Simulation summary

Formula & Case & Functional & Theoretical band gap [eV] \\
\hline
Bi2Te2Se & 2D form, biaxial strain ε∥ = +1.6% & SCAN & 0.87 \\